Computed values

crystal  symmetry  system  functional  electron affinity [eV]  expt.
BaCaBi2S4F2  -  two-dimensional crystal  DFT (LDA)  4.82  -
Si2GeN4  P2_1/m, monoclinic  (010)-oriented surface, t_film = 5.9 Å  DFT (PBEsol)  4.55  -
ZrO2 (zirconia)  -  film, in (001) orientation,, thickness of about 14 Å, with substitution of the outermost O by Se  vdW-DF-cx  4.60  -
In4GaP2As3  R3m, rhombohedral  (11-20)-oriented surface, t_film = 6.3 Å  PBE+D3  4.57  -
γ-gallium selenide  -  two-dimensional crystal, 3-layer stack  PBE+D3(BJ)  4.02  GaSe (phase not stated): electron affinity 3.35 eV
I-copper tungsten sulfide  -  two-dimensional crystal, 1L  PBE+D3(BJ)  4.04  -
In2AlAs2Sb  Imm2  (010) surface, 8.7 Å film  DFT (r2SCAN)  3.95  -
M-YTaO4  C2/c  (010) surface, 16.6 Å film  PBE0@PBE  2.54  -
Pb3C2Ge  P3m1  (11-20) surface, 6.0 Å film  DFT (LDA)  3.81  -
Ti2N2O  Cmc2_1, orthorhombic  (010)-oriented surface, t_film = 9.0 Å  DFT (LDA)  2.89  -
Ge2SeTe  Cm  (010) surface, 8.1 Å film  DFT (LDA)  4.36  -
Al3P2As  Pmn2_1, orthorhombic  (100)-oriented surface, t_film = 9.9 Å  DFT (LDA)  4.79  -